trigonal Be2Cd2S3Te (P3m1, No. 156), (11-20) face, d_slab = 7.8 Å by DFT-PBEsol -> calculated band gap 1.68 eV
rhombohedral GaInN2 (R3m, No. 160), (11-20) face, d_slab = 5.1 Å by DFT-PBE -> electron affinity 4.55 eV
trigonal NbGe2 (P3212, No. 153), neutral Ge vacancy (V_Ge), Nb-rich case, periodic cell with 27 atoms by MS2 (remark: doubtful: it includes the strain energy of another functional's geometry) -> formation energy 1.41 eV
ZrS2, neutral S vacancy (V_S) in a sheet, Zr-rich case, periodic cell with 36 atoms by MACE-MPA-0 (machine-learned potential) -> formation energy -0.18 eV
trigonal AlIn3P4 (P3m1, No. 156), (11-20) face, d_slab = 4.1 Å by HSE06@PBE -> electron affinity 3.39 eV
GaAl5As6 (Pmm2) by DFT-r2SCAN -> calculated band gap 1.83 eV
GaInSe2, two-dimensional structure by DFT-HSE06 -> calculated band gap 2.60 eV
Mg4Sb2O (I4/mmm) by MACE-MPA-0 (machine-learned potential) -> volume 19.4 Å³/atom
tetragonal AlNaO2 (P41212, No. 92) by DFT-PBEsol -> electron effective mass 0.42 m_e
orthorhombic AlGa4P5 (Imm2, No. 44), (100) face, d_slab = 7.8 Å by HSE06@PBE -> calculated band gap 2.01 eV
MgO, (001) face, d_slab = 12.6 Å by PW91 -> ionization potential 5.28 eV [experiment: MgO (Fm-3m): ionisation energy 9.1 eV (UPS)]
rock salt BiLu (Fm-3m, No. 225), (001) face, d_slab = 6.1 Å by WC (remark: doubtful: it includes the strain energy of another functional's geometry) -> surface energy 0.60 J/m2
trigonal Cd2SSe (P3m1, No. 156), (11-20) face, d_slab = 4.3 Å by DFT-HSE06 -> electron affinity 3.46 eV
rhombohedral ScIn3O6 (R3, No. 146) by optB88-vdW -> formation energy -2.29 eV/atom
rhombohedral MgHgTe2 (R3m, No. 160) by DFT-r2SCAN -> formation energy -0.62 eV/atom
tetragonal PdSi (P4/nmm, No. 129), (001) face, d_slab = 15.1 Å by DFT (LDA) (remark: doubtful: it includes the strain energy of another functional's geometry) -> surface energy 1.35 J/m2
tetragonal Cu2YBaO5 (P4/mmm, No. 123) by SCAN -> density of states within about 0.4 eV of the Fermi level 0.426 states/eV per atom
tetragonal Ti2CaSrO6 (I-42m, No. 121) by HSEsol -> calculated widest gap near the Fermi level 3.578 eV, calculated gap between filled and empty levels 3.578 eV
thortveitite (Sc2Si2O7) (C2/m), Ti substituting for Sc, 1 in 10 by DFT-PBE -> lattice constant a 6.537 Å, lattice constant b 8.567 Å, lattice constant c 4.726 Å, mean distance from the doped site to its 6 nearest neighbours 2.095 Å, change in volume per atom -0.469 %
MgZnAl4O8 (Cm), neutral O vacancy (site 4 of 8), 28-atom cell, from the pure elements by DFT-PBE -> formation energy 4.02 eV
rhombohedral Cu3Co2 (R-3m, No. 166), substitutional Ni on the Co site (Ni_Co), 25% Ni-doped by DFT-PBE -> lattice constant a 2.514 Å, lattice constant c 31.53 Å, mean distance from the doped site to its 12 nearest neighbours 2.522 Å, change in volume per atom -0.287 %
SnSiGe2 (I-42d), (110) surface, 6.3 Å film, hydrogen-capped by DFT-r2SCAN -> distance between the film's outermost nuclei other than H 4.288 Å, shortest distance between two atoms other than H 2.377 Å
CuGaW2O8 (C2/c) by DFT-r2SCAN -> formation energy -2.04 eV/atom
tetragonal Ti4CaSrBa2O12 (I4/mmm, No. 139) by rigid-ion Morse (force field) (remark: doubtful: the cell and its end members may not have kept one structure) -> energy of mixing from BaSrTi2O6 and BaCaTi2O6 in the P4/mmm structure 1.696 meV/atom